{"formula": "aqueous cleavage of the Si-C bond of Si(OH)3-CH2OH (a cluster model of a low-k film, as made or after a plasma) by HF2⁻", "case": "3 further explicit waters, etchant at 1 mol/L, associative path", "xc": "r2SCAN-D4/SMD//B3LYP-D4", "remark": "this method missed its lab check; B3LYP-D4 and ωB97M-V disagree, so the saddle may be misplaced", "Gibbs energy barrier at 25 °C (largest rise from the reactants or any minimum reached first) [kJ/mol]": 121.8, "log10 of the Eyring rate per bond in s⁻¹ (25 °C, 1 mol/L of etchant)": -8.5}
{"formula": "hydrolysis of the Si–H bond of the silicon cluster model SiH(SiH3)2-H in water", "case": "4 further explicit waters, in pure water, associative path", "xc": "r2SCAN-D4/SMD//B3LYP-D4", "remark": "this method missed its lab check", "Gibbs energy barrier at 25 °C (largest rise from the reactants or any minimum reached first) [kJ/mol]": 105.2, "log10 of the Eyring rate per bond in s⁻¹ (25 °C, in pure water)": -5.6}
{"formula": "aqueous-phase hydrolysis of the Si-O linkage by H3O⁺ in the Si(OH)2F-OSiH3 cluster representing SiO2", "case": "4 further explicit waters, etchant at 1 mol/L, an alternative to the lowest path found, associative path", "xc": "ωB97M-V/SMD//B3LYP-D4", "remark": "this method missed its lab check; probably too high, as the hydronium must stay beside the bond", "Gibbs energy barrier at 25 °C (largest rise from the reactants or any minimum reached first) [kJ/mol]": 72.7}
{"formula": "aqueous-phase scission of the Si-O linkage by HF with H3O⁺ in the Si(CH3)2(OH)-OSi(OH)3 cluster representing a low-κ organosilicate dielectric", "case": "3 further explicit waters, etchant at 1 mol/L, its parts already together, an alternative to the lowest path found, associative path", "xc": "PBE0-D3(BJ)/SMD//B3LYP-D4", "remark": "this method missed its lab check", "Gibbs energy barrier at 25 °C (largest rise from the reactants or any minimum reached first) [kJ/mol]": 88.9}
{"formula": "acid-promoted hydrolysis of the Si–C linkage in Si(OH)3–CH2CH2SiH3 (model compound for SiC or SiCO) with aqueous H3O⁺", "case": "3 further explicit waters, etchant at 1 mol/L, an alternative to the lowest path found, direct path with no adduct", "xc": "ωB97M-V/C-PCM//B3LYP-D4", "remark": "this method missed its lab check; probably too high, as the hydronium must stay beside the bond", "Gibbs energy barrier at 25 °C (largest rise from the reactants or any minimum reached first) [kJ/mol]": 220.6}
{"formula": "reaction of the F⁻ anion with Si(OH)F2–OSiH3 (model compound for SiO2) that cleaves the Si–O linkage in water", "case": "6 further explicit waters, etchant at 1 mol/L, associative path", "xc": "r2SCAN-D4/SMD//B3LYP-D4", "remark": "this method missed its lab check", "Gibbs energy barrier at 25 °C (largest rise from the reactants or any minimum reached first) [kJ/mol]": 41.3, "log10 of the Eyring rate per bond in s⁻¹ (25 °C, 1 mol/L of etchant)": 5.6}
{"formula": "HF2⁻-induced splitting of the Y–O bond in a water-solvated yttrium silicate cluster (Y(OH)2(H2O)-OSi(OH)3)", "case": "3 further explicit waters, etchant at 1 mol/L, an alternative to the lowest path found, a path on which the metal first binds the new group", "xc": "PBE0-D3(BJ)/SMD//B3LYP-D4", "remark": "this method missed its lab check; the metal has fewer neighbors than in many solids, so may react far more easily than its film; the metal may hold too few waters; ωB97M-V's barriers on metals are below measured ones; forms with a further bridge, which can be much lower, were left out", "Gibbs energy barrier at 25 °C (largest rise from the reactants or any minimum reached first) [kJ/mol]": 36.1}
{"formula": "the aqueous cleavage of the Ga-P bond of Ga(OH)2(H2O)-PH2 (a cluster model of GaP) by OH⁻", "case": "1 further explicit water, etchant at 1 mol/L, hydrolysis", "xc": "ωB97M-V/SMD//B3LYP-D4", "remark": "this method missed its lab check; the metal has fewer neighbors than in many solids, so may react far more easily than its film; the metal may hold too few waters; with so few waters the separated reactants lie too high, so the etchant seems too reactive; ωB97M-V's barriers on metals are below measured ones", "Gibbs energy barrier at 25 °C (largest rise from the reactants or any minimum reached first) [kJ/mol]": 99.4, "log10 of the Eyring rate per bond in s⁻¹ (25 °C, 1 mol/L of etchant)": -4.6}
{"formula": "rupture of the silicon–chlorine bond in Si(OSiH3)3-Cl (a molecular model of SiO2 with residual chlorine) by the OH⁻ ion in aqueous medium", "case": "3 further explicit waters, etchant at 1 mol/L, direct path with no adduct", "xc": "LC-ωPBE-D3(BJ)/SMD//B3LYP-D4", "remark": "this method missed its lab check", "Gibbs energy barrier at 25 °C (largest rise from the reactants or any minimum reached first) [kJ/mol]": 52.7, "log10 of the Eyring rate per bond in s⁻¹ (25 °C, 1 mol/L of etchant)": 3.6}
{"formula": "HF-induced splitting of the Si–N bond in a water-solvated silicon nitride cluster (Si(NH2)3-N(SiH3)2)", "case": "3 further explicit waters, etchant at 1 mol/L, an alternative to the lowest path found, associative path", "xc": "PBE0-D3(BJ)/SMD//B3LYP-D4", "remark": "this method missed its lab check; ωB97M-V's Si-N barriers are far below those from measured etch rates", "Gibbs energy barrier at 25 °C (largest rise from the reactants or any minimum reached first) [kJ/mol]": 79.3}
{"formula": "the aqueous cleavage of the Ge-Si bond of GeH(GeH3)(SiH3)-SiH3 (a cluster model of SiGe) by F⁻", "case": "3 further explicit waters, etchant at 1 mol/L, direct path with no adduct", "xc": "ωB97M-V/C-PCM//B3LYP-D4", "remark": "this method missed its lab check; ωB97M-V's barriers for Ge and SiGe are far above those from measured etch rates", "Gibbs energy barrier at 25 °C (largest rise from the reactants or any minimum reached first) [kJ/mol]": 179.3, "log10 of the Eyring rate per bond in s⁻¹ (25 °C, 1 mol/L of etchant)": -18.6}
{"formula": "aqueous cleavage of the B-N bond of B(OH)2-NHB(NH2)2 (a cluster model of boron nitride) by acid hydrolysis with H3O⁺", "case": "3 further explicit waters, etchant at 1 mol/L, associative path", "xc": "DLPNO-CCSD(T)/CBS//B3LYP-D4 plus ωB97M-V/SMD solvation", "remark": "this method missed its lab check", "Gibbs energy barrier at 25 °C (largest rise from the reactants or any minimum reached first) [kJ/mol]": 48.6, "log10 of the Eyring rate per bond in s⁻¹ (25 °C, 1 mol/L of etchant)": 4.3}
{"formula": "the aqueous cleavage of the Si-Ge bond of Si(OSiH3)(GeH3)2-GeH3 (a cluster model of SiGe under its native oxide) by F⁻", "case": "3 further explicit waters, etchant at 1 mol/L, an alternative to the lowest path found, associative path", "xc": "PBE0-D3(BJ)/SMD//B3LYP-D4", "remark": "this method missed its lab check; rough, as a constrained structure stands in for a saddle; ωB97M-V's barriers for Ge and SiGe are far above those from measured etch rates", "Gibbs energy barrier at 25 °C (largest rise from the reactants or any minimum reached first) [kJ/mol]": 75.0}
{"formula": "the aqueous cleavage of the Ge-H bond of GeH(GeH3)2-H (a cluster model of germanium) by HF2⁻", "case": "no further explicit waters, etchant at 1 mol/L, direct path with no adduct", "xc": "ωB97M-V/C-PCM//B3LYP-D4", "remark": "this method missed its lab check; with so few waters the separated reactants lie too high, so the etchant seems too reactive; ωB97M-V's barriers for Ge and SiGe are far above those from measured etch rates", "Gibbs energy barrier at 25 °C (largest rise from the reactants or any minimum reached first) [kJ/mol]": 125.6, "log10 of the Eyring rate per bond in s⁻¹ (25 °C, 1 mol/L of etchant)": -9.2}
{"formula": "aqueous cleavage of the Ge-O bond of Ge(GeH3)3-OGeH3 (a cluster model of germanium's native oxide) by OH⁻", "case": "3 further explicit waters, etchant at 1 mol/L, associative path", "xc": "ωB97M-V/C-PCM//B3LYP-D4", "remark": "this method missed its lab check; rough, as its top isn't a saddle", "Gibbs energy barrier at 25 °C (largest rise from the reactants or any minimum reached first) [kJ/mol]": 42.2, "log10 of the Eyring rate per bond in s⁻¹ (25 °C, 1 mol/L of etchant)": 5.4}
{"formula": "the aqueous cleavage of the Si-C bond of SiF3-CH3 (a cluster model of a low-k organosilicate) by HF", "case": "2 further explicit waters, etchant at 1 mol/L, associative path", "xc": "PBE0-D3(BJ)/SMD//B3LYP-D4", "remark": "this method missed its lab check", "Gibbs energy barrier at 25 °C (largest rise from the reactants or any minimum reached first) [kJ/mol]": 140.4, "log10 of the Eyring rate per bond in s⁻¹ (25 °C, 1 mol/L of etchant)": -11.8}